TaWN in P3m1, neutral V_N defect, 27-atom supercell, elemental reference states | r2SCAN (remark: doubtful) | formation enthalpy: 0.00 eV
Zr5S2 in P-1, neutral H_i defect, 28-atom cell, S-rich growth conditions | r2SCAN | formation enthalpy: -0.58 eV
NbWS4 in R3m, neutral S vacancy (site 7 of 8), 36-atom cell, from the pure elements | rVV10 | formation enthalpy: 3.54 eV
Sn2ZnO3 in Pmmn, neutral V_O defect (next to 2 Sn and 2 Zn), 24-atom supercell, elemental reference states | r²SCAN+rVV10 | formation enthalpy: 4.04 eV
Sc3Te4 in Pbam, neutral Te_i defect, 28-atom cell, Sc-rich growth conditions | LDA (remark: doubtful: it includes the strain energy of another functional's geometry) | formation enthalpy: 3.54 eV
SrPt4ZnSb in P-1, neutral Zn vacancy, 42-atom cell, from the pure elements | PBEsol | formation enthalpy: 1.49 eV
Ca6LaTe8 in I4/mmm, neutral Ca vacancy, 30-atom cell, from the pure elements | r2SCAN | formation enthalpy: 6.09 eV
AgCu2BiF8 in I422, neutral V_F defect, 24-atom supercell, elemental reference states | SevenNet-0 (machine-learned potential) | formation enthalpy: 2.71 eV
Ba9In4N in P-1, neutral V_Ba defect (3-fold site), 28-atom supercell, elemental reference states | PBEsol | formation enthalpy: 1.50 eV
SnGe7C2 in I-4m2, neutral Ge vacancy (site 2 of 4), 50-atom cell, from the pure elements | HSE06 (remark: doubtful: it includes the strain energy of another functional's geometry) | formation enthalpy: 0.48 eV
TaMo4 in I4/mmm, neutral V_Ta defect, 25-atom cell, Ta-rich growth conditions | PBEsol | formation enthalpy: 4.52 eV
SrCaSSe in R3m, neutral Se vacancy, 28-atom cell, from the pure elements | r2SCAN | formation enthalpy: 5.17 eV
Pt5Pd in P4/mmm, neutral V_Pt defect (site 3 of 3), 24-atom cell, Pt-rich growth conditions | r2SCAN | formation enthalpy: 0.78 eV
Cd3ZnSe2Te2 in Pmm2, neutral Te vacancy (next to 2 Cd and 2 Zn), 32-atom cell, from the pure elements | r2SCAN | formation enthalpy: 2.65 eV
Ag9ZnIn2 in P4/mmm, neutral V_In defect, 24-atom supercell, elemental reference states | HSE06 (remark: doubtful: it includes the strain energy of another functional's geometry) | formation enthalpy: 0.78 eV
PdPt3Ge2 in Pmc21, neutral V_Pt defect (site 1 of 3), 24-atom supercell, elemental reference states | PET-MAD-S 1.6 (machine-learned potential) (remark: doubtful: it relaxed to a cell whose proportions differ from the given one's by over 8%) | formation enthalpy: 0.74 eV
Sc2HfTaC4 in P2/m, neutral Sc_Hf defect, 32-atom supercell, elemental reference states | PBEsol | formation enthalpy: 1.60 eV
Zr3Ta2WC6 in P1, neutral C_i defect, 36-atom supercell, elemental reference states | HSE06 (remark: doubtful: it includes the strain energy of another functional's geometry) | formation enthalpy: 4.85 eV
CaRhGeSi2 in I4mm, neutral Ca vacancy, 25-atom cell, from the pure elements | r2SCAN | formation enthalpy: 3.50 eV
InGa2Al3As6 in Pmm2, neutral In-on-As antisite (next to 4 Al), 24-atom cell, from the pure elements | r2SCAN (remark: doubtful) | formation enthalpy: 3.64 eV
Ti2RhPtCu2Al2 in P-4m2, neutral Cu vacancy (site 1 of 2), 32-atom cell, from the pure elements | PET-OMAD-S (machine-learned potential) | formation enthalpy: 0.37 eV
AgCu5 in P4/mmm, neutral Cu_Ag defect, 54-atom cell, Ag-rich growth conditions | PBEsol | formation enthalpy: -0.23 eV
Co2Cu2Al3 in Cm, neutral Co-on-Al antisite (next to 2 Al, 5 Co and 3 Cu), 35-atom cell, from the pure elements | HSE06 (remark: doubtful: it includes the strain energy of another functional's geometry) | formation enthalpy: 0.01 eV
Ti4Rh5Cu in P4/mmm, neutral V_Rh defect (site 1 of 3), 40-atom supercell, elemental reference states | HSE06 (remark: doubtful: it includes the strain energy of another functional's geometry) | formation enthalpy: 2.22 eV
ordered In0.5Ga0.5As in Pmc21, neutral V_Ga defect, 32-atom supercell, elemental reference states | LDA (remark: doubtful: it includes the strain energy of another functional's geometry) | formation enthalpy: 3.36 eV
W3Ge in Pm-3n, neutral H_i defect, 32-atom cell, W-rich growth conditions | r²SCAN+SOC (remark: doubtful: it includes the strain energy of another functional's geometry) | formation enthalpy: 1.38 eV
Ba2CaPd3Bi4 in P-4m2, neutral Pd vacancy (5-fold site), 30-atom cell, from the pure elements | HSE06 (remark: doubtful: it includes the strain energy of another functional's geometry) | formation enthalpy: 1.30 eV
CdHg3S2Te2 in Amm2, neutral S_Hg defect (site 2 of 2), 32-atom supercell, elemental reference states | r2SCAN | formation enthalpy: 1.61 eV
TiV2MoN4 in P3m1, neutral Vac_Mo defect, 32-atom supercell, elemental reference states | MS-PBEl (remark: doubtful: it includes the strain energy of another functional's geometry) | formation enthalpy: 2.51 eV
PdCuSn2 in P-3m1, neutral Sn-on-Pd antisite, 36-atom cell, from the pure elements | r²SCAN+SOC (remark: doubtful: it includes the strain energy of another functional's geometry) | formation enthalpy: 1.98 eV
NaLi4NBr2 in R-3m, neutral Na vacancy, 32-atom cell, from the pure elements | r2SCAN | formation enthalpy: 1.62 eV
Cs2SnBr4I2 in I4/mmm, neutral V_Sn defect, 36-atom supercell, elemental reference states | r²SCAN+D3(BJ)+SOC (remark: doubtful: it includes the strain energy of another functional's geometry) | formation enthalpy: 4.05 eV